Calculated properties

Calculations on a Nb-on-Hf substitution next to H in an interstitial position (Nb_Hf–H_i) in monoclinic HfO2 (P21/c, No. 14) (most favourable atomic arrangement for each defect charge) with HSE (remark: not checked against measurements) yield an acceptor ionization energy (0/1-) of 4.26 eV, a pressure coefficient of the (0/-1) charge transition level with respect to the valence band edge of 19 meV/GPa and a pressure coefficient of the depth of the (0/-1) charge transition level below the conduction band edge of -18 meV/GPa. With DD-r2SCAN, we obtain for an Al-on-Si substitution next to a Si-on-C antisite defect (Al_Si–Si_C) in 4H-SiC (on the quasi-cubic site of C and the quasi-cubic site of Si, net spin 0 μB at charge +1 and 1 μB at charge 0) a transition level ε(1+/0) measured from the VBM of 0.79 eV and a donor ionization energy (1+/0) of 2.72 eV. With HSE, we obtain for an oxygen–zirconium divacancy (V_O–V_Zr) in ordered Hf0.5Zr0.5O2 (Pc, No. 7) (2Hf+1Zr-coordinated O site (mean 2.11 Å), net spin polarization 0 μB in the +2 charge state and 1 μB in the +1 charge state, +2 state taken in its metastable configuration) (remark: a lower electronic state was found; one charge would lose its carrier to a band; the host itself traps this carrier about as well) a transition level ε(2+/1+) measured from the VBM of -0.11 eV and a transition level ε(2+/1+) measured down from the CBM of 5.72 eV. Calculations on Pt in an interstitial position (Pt_i) in alpha-Al2O3 (R-3c, No. 167) (overall spin moment 0 μB when the defect charge is +4, 1 μB when it is +3) with DD-r2SCAN (remark: the same atoms are lower as another defect; an unsure charge correction) yield a transition level ε(4+/3+) measured from the VBM of 3.09 eV and a transition level ε(4+/3+) measured down from the CBM of 7.06 eV.